DFT results

According to r2SCAN+SOC, Sn3Ti3Zr2Hf [Amm2, No. 38] has an average volume per atom of 20.7 Å³/atom.
At the DFT (PBEsol) level, the (111) face of TaFr2Cl6 [Fm-3m, No. 225] (6.0 Å thin film) shows a near-Fermi-level density of states (DOS, window half-width ≈ 0.2 eV) of 1.338 states/eV per atom.
According to DFT-LDA, Os2O2BrCl3 [C2, No. 5] has an average volume per atom of 17.4 Å³/atom.
At the HSEsol level, an Au atom occupying a Cd lattice site (site 1 of 4) in Cd4Mg3S6Se [Cm, No. 8] (substituted fraction x = 1/8) shows a calculated max. energy gap near EF of 1.510 eV, a calculated energy of the lowest unoccupied state relative to the highest occupied state of 0.551 eV, a total spin moment ms of the cell of 1 μ_B and a maximum atom-resolved spin moment of 0.289 μ_B.
According to DFT (PBEsol), the (010) face of pyrite-type PdSe2 (15.0 Å thin film) has a mean NN distance of 2.466 Å, a vertical distance between the film's topmost and bottommost nuclei of 13.98 Å and a minimum distance between any two atoms of 2.402 Å.
According to BEEF-vdW, Rb4In4PoTe3 [Cm] (remark: doubtful: it includes the strain energy of another functional's geometry) has a heat of formation of -0.66 eV/atom.
According to DFT (PBEsol), Co2Fe2Mn3 [R-3m, No. 166] (remark: without LO-TO splitting) has a top zone-centre optical mode of 301 cm-1.
At the r2SCAN meta-GGA level, a neutral Zr-on-Ir antisite in Zr3IrN [Cmcm] (30-atom cell) shows a near-Fermi-level density of states (DOS, window half-width ≈ 0.4 eV) of 0.595 states/eV per atom.
According to r2SCAN meta-GGA, an I atom occupying a Cl lattice site (10-fold site) in SrBaCl4 [R-3m, No. 166] (substituted fraction x = 1/16) (remark: doubtful) has a lattice constant c of 24.84 Å.
At the r2SCAN+SOC level, NpS [Fm-3m, No. 225] shows a net magnetization of 1.74 μ_B/atom.
According to HSE12, Mg4Rb3CsP4 [I4mm, No. 107] has a calculated E_gap of 2.49 eV.
At the r2SCAN meta-GGA level, AlGa2AgLa [I-4m2, No. 119] shows a unit-cell edge length a of 4.302 Å, a lattice constant c of 11.04 Å, a density of 6.717 g/cm3, a mean NN distance of 2.708 Å and a minimum distance between any two atoms of 2.498 Å.
According to r2SCAN+SOC, Zn substituting for In (next to 4 Ag and 8 Ti) in Ti4AgIn3 [Fmmm] (1 in 12) has a near-Fermi-level density of states (DOS, window half-width ≈ 0.4 eV) of 0.964 states/eV per atom.
At the N12 level, AlCoMnB2 [Amm2, No. 38] (remark: doubtful: it includes the strain energy of another functional's geometry) shows a heat of formation of -0.57 eV/atom.
According to TM, Au substituting for Pt (next to 3 Al and 5 Ru) in Ru3Pt4NiAl4 [Cm] (1 in 12) has a near-Fermi-level density of states (DOS, window half-width ≈ 0.4 eV) of 0.725 states/eV per atom.
According to SCAN, a neutral Sn-on-Te antisite (site 3 of 3) in Sn4GeTe5 [C2/m] (30-atom cell, from the pure elements) (remark: doubtful: it includes the strain energy of another functional's geometry) has a formation enthalpy of 0.95 eV.